H-passivated Si(111) (one H per top-layer Si) after substitution of Br for H at 2.6 nm⁻², recoil ejection of Br from the surface, topmost Br, bonded to 1 surface Si atom, initial velocity along the outward normal, 1.15 nm² supercell, T = 0 K by r2SCAN -> Br–Si internuclear separation for the bond holding it to the surface before the recoil is applied 2.25 Å, initial Bader charge of the Br recoil atom -0.66 e